Calculated properties

Compound & Symmetry & Case & Functional & Remark & First-peak true stress of the perfect crystal in biaxial tension [GPa] & Engineering strain at the ideal biaxial strength [%] \\
\hline
W & Im-3m & in biaxial tension in (110), equal strains in the plane, free along its normal & RPBE & not checked against measurements; in r2SCAN an instability sets in before the peak & 27.5 & 10.8 \\
tetragonal moly disilicide (MoSi2) & #139 & C11b structure, in biaxial tension in (100), equal strains in the plane, free along its normal & RPBE & not checked against measurements; in r2SCAN an instability sets in before the peak & 28.0 & 12 \\